Calculated properties

Calculations on a (001) slab of Ir2NiGe4 in C2/m (11.1 Å slab) with HSE06 hybrid DFT yield a WF of 4.75 eV.
Calculations on a (010) slab of K2PdS2 in Cmc2_1 (22.9 Å slab) with DFT-LDA (remark: doubtful: it includes the strain energy of another functional's geometry) yield a surface energy γ of 0.58 J m-2.
With r2SCAN meta-GGA, we obtain for a (001) slab of Sr2Pd in Pnma (9.6 Å slab) a near-Fermi-level density of states (DOS, window half-width ≈ 0.4 eV) of 0.646 states/eV per atom.
With sX-LDA, we obtain for a (010) slab of Ga3AlAs2Sb2 in Cm (10.5 Å slab) an ionization potential (IP) of 5.24 eV.
With r2SCAN meta-GGA, we obtain for a neutral missing titanium atom (v(Ti)) (next to 2 C and 1 N) in Ti8C3N2 in C2/m (26 atoms per supercell) an avg. 1NN radial relaxation around the defect (+ outward, − inward) of 0.065 Å and a maximum host-atom displacement of 0.100 Å.
With HSE06 hybrid DFT, we obtain for the (010) surface of CuAlSeTe in Cc (8.2 Å film) an E_vac − E_CBM of 3.55 eV.
Calculations on CuGaTi2O6 in R3 with HSEsol yield a theoretical width of the largest electronic gap close to EF of 2.181 eV and a theoretical HOMO-LUMO gap of 2.181 eV.
Calculations on a (10-10) slab of FeCo4Pt in P6/mmm (10.4 Å slab) with DFT (PBEsol) yield a surface energy γ of 2.58 J m-2.
Calculations on Ti3ZnAl in Cmcm with DFT (PBEsol) yield a lowest ω_opt(Γ) (< 0 if imaginary) of 119.6 cm-1.
Calculations on Ba3Ga2Ge2 in Immm with WC yield a near-Fermi-level density of states (DOS, window half-width ≈ 0.2 eV) of 0.364 states/eV per atom.
Calculations on the (10-10) surface of RhCo in P-3m1 (6.8 Å film) with HSE06 hybrid DFT (remark: doubtful: the cells may be in different spin or electronic states, so their differences needn't come from the stated change) yield a magnetization M of 1.52 Bohr magnetons per atom.
With DFT (PBEsol), we obtain for a neutral missing molybdenum atom (v(Mo)) in WMoCuAl5 in P4/mmm (32-atom host supercell, chemical potentials taken from the elemental phases) a ΔEf of 2.06 eV.